Simulation summary

isolated He⁰–Al⁰ atom pair, sign convention: + for a positive Al end, state: lowest found / scalar-relativistic r2SCAN / μ at 1.2 Å separation: -2.46 D / μ at 1.3 Å separation: -2.35 D / μ at 1.4 Å separation: -2.19 D / μ at 1.5 Å separation: -2.01 D / μ at 1.6 Å separation: -1.81 D / μ at 1.8 Å separation: -1.40 D
an isolated pair of neutral He and Re atoms, lowest electronic state found, positive if the Re end is positive / scalar-relativistic r2SCAN / μ at 0.35 Å separation: 0.13 D / μ at 0.4 Å separation: 0.19 D / μ at 0.45 Å separation: 0.23 D / μ at 0.5 Å separation: 0.78 D / μ at 0.6 Å separation: 1.02 D / μ at 0.7 Å separation: 1.15 D
gaseous W(C2H5)Cl4 / ωB97X-D3(BJ) / dipole moment: 2.34 D
isolated Li⁰–Pb⁰ atom pair, sign convention: + for a positive Pb end, state: lowest found / scalar-relativistic r2SCAN / μ at 0.9 Å separation: -2.22 D / μ at 1 Å separation: -1.95 D / μ at 1.1 Å separation: -1.78 D / μ at 1.2 Å separation: -1.68 D / μ at 1.3 Å separation: -1.65 D / μ at 1.4 Å separation: -1.68 D
isolated C⁰–Ca⁰ atom pair, sign convention: + for a positive Ca end, state: lowest found / scalar-relativistic r2SCAN / μ at 0.1 Å separation: 2.26 D / μ at 0.125 Å separation: 1.95 D / μ at 0.15 Å separation: 2.84 D / μ at 0.2 Å separation: 3.10 D / μ at 0.25 Å separation: 2.75 D / μ at 0.3 Å separation: 2.38 D
gaseous Ta(CF3)Cl4 / PBE0-D3(BJ) / dipole moment: 2.05 D / HOMO level: -8.98 eV / theoretical E_LUMO − E_HOMO: 5.34 eV / zero-point vibrational energy (ZPVE): 49.6 kJ mol⁻¹ / S°(298 K): 466 J/(mol K) / strongest IR band position (harmonic): 1177 cm⁻¹
gaseous CH2CCHC(CH2)OH / PBE0-D3(BJ) / electric dipole moment: 2.11 D / HOMO energy: -6.43 eV / theoretical frontier orbital energy gap: 5.67 eV / zero-point vibrational energy (ZPVE): 248.1 kJ mol⁻¹ / S°(298 K): 327 J/(mol K)
gaseous AsH2(NHtBu), name: (tert-butylamino)arsine / ωB97M-V without VV10//ωB97X-D3(BJ) / dipole moment: 1.04 D
isolated Pd⁰–Ta⁰ atom pair, sign convention: + for a positive Ta end, state: lowest found / scalar-relativistic r2SCAN / μ at 0.9 Å separation: 2.89 D / μ at 1 Å separation: 2.89 D / μ at 1.1 Å separation: 2.79 D / μ at 1.2 Å separation: 1.88 D / μ at 1.3 Å separation: 1.02 D / μ at 1.4 Å separation: 1.11 D
gaseous W(NtBu)2H2 / PBE0-D3(BJ) / dipole moment: 1.85 D / HOMO level: -7.20 eV / theoretical E_LUMO − E_HOMO: 5.22 eV / zero-point vibrational energy (ZPVE): 703.5 kJ mol⁻¹ / S°(298 K): 512 J/(mol K) / strongest IR band position (harmonic): 1302 cm⁻¹
isolated Ba⁰–Bi⁰ atom pair, sign convention: + for a positive Bi end, state: lowest found / scalar-relativistic r2SCAN / μ at 2.6 Å separation: -8.51 D / μ at 2.8 Å separation: -9.80 D
gaseous Co(C8H12P)(C8H12) (C8H12P has SMILES Cc1[p-]c(C)c(C)c1C, C8H12 has SMILES CC1=C(C)C(C)=C1C), from the crystal with space group P21/c, 4 formula units per primitive cell / rev-vdW-DF2 / dipole moment: 2.37 D / mean distance between bonded cobalt and phosphorus atoms: 2.272 Å / mean distance between bonded cobalt and carbon atoms: 2.020 Å
gaseous Ge(NH2)4 / PBE0-D3(BJ) / dipole moment: 0.00 D / HOMO level: -6.97 eV / theoretical E_LUMO − E_HOMO: 6.47 eV / zero-point vibrational energy (ZPVE): 275.3 kJ mol⁻¹ / S°(298 K): 356 J/(mol K) / strongest IR band position (harmonic): 542 cm⁻¹
isolated V⁰–Pd⁰ atom pair, sign convention: + for a positive Pd end, state: lowest found / scalar-relativistic r2SCAN / μ at 0.25 Å separation: 0.12 D / μ at 0.3 Å separation: 0.99 D / μ at 0.35 Å separation: 0.88 D / μ at 0.4 Å separation: 0.87 D / μ at 0.45 Å separation: 1.19 D / μ at 0.5 Å separation: 2.09 D
an isolated pair of neutral C and Cu atoms, lowest electronic state found, positive if the Cu end is positive / scalar-relativistic r2SCAN / μ at 0.9 Å separation: 0.13 D / μ at 1 Å separation: 0.55 D / μ at 1.1 Å separation: 1.03 D / μ at 1.2 Å separation: 1.52 D / μ at 1.3 Å separation: 1.96 D / μ at 1.4 Å separation: 2.33 D
gaseous WF5(NCO) / PBE0-D3(BJ) / dipole moment: 1.56 D / HOMO level: -10.29 eV / theoretical E_LUMO − E_HOMO: 5.79 eV / zero-point vibrational energy (ZPVE): 67.8 kJ mol⁻¹ / S°(298 K): 411 J/(mol K) / strongest IR band position (harmonic): 2365 cm⁻¹
isolated Ga⁰–Ge⁰ atom pair, sign convention: + for a positive Ge end, state: lowest found / scalar-relativistic r2SCAN / μ at 2 Å separation: -0.36 D / μ at 2.2 Å separation: -0.62 D
gaseous Ru(O)H2, name: dihydridooxoruthenium / ωB97M-V without VV10//ωB97X-D3(BJ) / dipole moment: 3.21 D
isolated H⁰–Sb⁰ atom pair, sign convention: + for a positive Sb end, state: lowest found / scalar-relativistic r2SCAN / μ at 0.6 Å separation: -0.78 D / μ at 0.7 Å separation: -1.07 D / μ at 0.8 Å separation: -1.23 D / μ at 0.9 Å separation: -1.24 D / μ at 1 Å separation: -1.15 D / μ at 1.1 Å separation: -1.01 D
gaseous ZrCp2Et2 / PBE0-D3(BJ) / dipole moment: 1.34 D / HOMO level: -6.32 eV / theoretical E_LUMO − E_HOMO: 5.18 eV / zero-point vibrational energy (ZPVE): 780.6 kJ mol⁻¹ / S°(298 K): 532 J/(mol K) / strongest IR band position (harmonic): 819 cm⁻¹
gaseous Mo(OSiF(OSiH3)2)Cl4 / ωB97X-D3(BJ) / dipole moment: 2.45 D
gaseous Zn4(C2H7N2)4(Et)4 (C2H7N2 has SMILES CN(C)[NH-]), from the crystal with space group P21/c, 4 formula units per primitive cell / rev-vdW-DF2 / dipole moment: 1.04 D / mean distance between bonded zinc and carbon atoms: 1.997 Å / mean distance between bonded zinc and nitrogen atoms: 2.128 Å
isolated Cr⁰–Ge⁰ atom pair, sign convention: + for a positive Ge end, state: lowest found / scalar-relativistic r2SCAN / μ at 1.2 Å separation: 0.48 D / μ at 1.3 Å separation: 0.01 D / μ at 1.4 Å separation: -0.47 D / μ at 1.5 Å separation: -0.92 D / μ at 1.6 Å separation: -1.33 D / μ at 1.8 Å separation: -2.05 D
isolated Ga⁰–As⁰ atom pair, sign convention: + for a positive As end, state: lowest found / scalar-relativistic r2SCAN / μ at 0.25 Å separation: 2.85 D / μ at 0.3 Å separation: 0.16 D / μ at 0.35 Å separation: 0.21 D / μ at 0.4 Å separation: 0.28 D / μ at 0.45 Å separation: 1.53 D / μ at 0.5 Å separation: 0.97 D
gaseous Hf(C11H19O4)2(NEt2)2 (C11H19O4 has SMILES CC(C)(C)OC(=O)C=C([O-])OC(C)(C)C), from the crystal with space group P-1, 4 formula units per primitive cell, an ordered model of a disordered crystal / rev-vdW-DF2 / dipole moment: 1.06 D / mean distance between bonded hafnium and oxygen atoms: 2.157 Å / mean distance between bonded hafnium and nitrogen atoms: 2.058 Å
gaseous W(CF3)F5 / PBE0-D3(BJ) / dipole moment: 0.71 D / HOMO level: -9.82 eV / theoretical E_LUMO − E_HOMO: 5.24 eV / zero-point vibrational energy (ZPVE): 70.3 kJ mol⁻¹ / S°(298 K): 436 J/(mol K) / strongest IR band position (harmonic): 721 cm⁻¹
isolated Be⁰–Ne⁰ atom pair, sign convention: + for a positive Ne end, state: lowest found / scalar-relativistic r2SCAN / μ at 1.2 Å separation: 3.95 D / μ at 1.3 Å separation: 3.84 D / μ at 1.4 Å separation: 3.67 D / μ at 1.5 Å separation: 3.44 D / μ at 1.6 Å separation: 3.16 D / μ at 1.8 Å separation: 2.51 D
isolated Ge⁰–Cs⁰ atom pair, sign convention: + for a positive Cs end, state: lowest found / scalar-relativistic r2SCAN / μ at 1.3 Å separation: 4.37 D / μ at 1.4 Å separation: 4.67 D / μ at 1.5 Å separation: 4.95 D / μ at 1.6 Å separation: 5.19 D / μ at 1.8 Å separation: 5.60 D / μ at 2 Å separation: 5.96 D
gaseous [GaHCl2]2 / PBE0-D3(BJ) / dipole moment: 0.03 D / HOMO level: -9.08 eV / theoretical E_LUMO − E_HOMO: 7.80 eV / zero-point vibrational energy (ZPVE): 53.6 kJ mol⁻¹ / S°(298 K): 431 J/(mol K) / strongest IR band position (harmonic): 275 cm⁻¹
gaseous Mo(NHSiH2NHSiH2Cl)Cl4 / ωB97X-D3(BJ) / dipole moment: 2.38 D
gaseous TiF2 / PBE0-D3(BJ) / dipole moment: 2.06 D / HOMO level: -5.77 eV / theoretical E_LUMO − E_HOMO: 3.24 eV / zero-point vibrational energy (ZPVE): 9.0 kJ mol⁻¹ / S°(298 K): 279 J/(mol K) / strongest IR band position (harmonic): 744 cm⁻¹
an isolated pair of neutral K and Cu atoms, lowest electronic state found, positive if the Cu end is positive / scalar-relativistic r2SCAN / μ at 0.5 Å separation: -5.24 D / μ at 0.6 Å separation: -1.49 D / μ at 0.7 Å separation: -0.79 D / μ at 0.8 Å separation: -2.13 D / μ at 0.9 Å separation: -3.11 D / μ at 1 Å separation: -3.94 D